First-principles data

crystal, system, method, remark, "solute binding energy relative to a substitutional site in bulk Mo, negative if bound [eV]"
Ca segregated to the Σ3(110) twist grain boundary of bcc Mo, "Mo substitutional site, 1.2 Å off the boundary plane, 1 solute/0.84 nm²", r2SCAN meta-GGA, this method missed its lab check, -0.07